At the r2SCAN meta-GGA level, ordered Sn0.375Si0.625 in Pm shows a hole effective mass (harmonic mean over directions) of 0.141 m_e.
At the GGA-PBEsol level, ordered Mg0.25Cd0.25Zn0.5S in R3m shows a hole effective mass (harmonic mean over directions) of 0.497 m_e, an arithmetic mean of the Voigt and Reuss shear moduli of 23.37 GPa, a Hill Young's modulus EH of 62.84 GPa, a stiffness matrix element C11 of 99.81 GPa and a stiffness matrix element C12 of 52.12 GPa.
At the GGA-PBE level, ordered In1.5Al0.5O3 in Cm shows a hole effective mass (harmonic mean over directions) of 1.661 m_e.
According to DFT-LDA, SnSi4C5 in Imm2 has a hole effective mass (harmonic mean over directions) of 0.592 m_e.
At the DFT-LDA level, BiInSe3 in R3m shows a hole effective mass (harmonic mean over directions) of 0.360 m_e.
At the r2SCAN meta-GGA level, ordered Mg1.5Zn1.5Al2N4 in C2 (remark: doubtful) shows a hole effective mass (harmonic mean over directions) of 1.163 m_e.
At the GGA-PBE level, Hf2ZrSi3N8 in P1 shows a hole effective mass (harmonic mean over directions) of 1.469 m_e.
At the GGA-PBEsol level, Sn2Ge3S2Te3 in Cm (remark: doubtful: the gap is so narrow that the bands may be inverted) shows a hole effective mass (harmonic mean over directions) of 0.104 m_e.
According to PBE+D3(BJ), HfPtS4 in P2/m (remark: doubtful: the cell's symmetry or starting geometry may have kept it from a lower structure) has a hole effective mass (harmonic mean over directions) of 0.571 m_e.
According to r2SCAN+D3(BJ), a sheet of ordered W0.75Mo0.25S1.75Te0.25 in Cm (thickness 1 layer) (remark: doubtful) has a hole effective mass (harmonic mean over directions) of 0.471 m_e.
At the PW91 level, ordered BeCd2Zn0.5Hg0.5Se4 in Cm shows a hole effective mass (harmonic mean over directions) of 0.218 m_e.
According to r2SCAN meta-GGA, ordered Mo0.5W0.5O3 in P4mm (remark: doubtful) has a hole effective mass (harmonic mean over directions) of 1.603 m_e.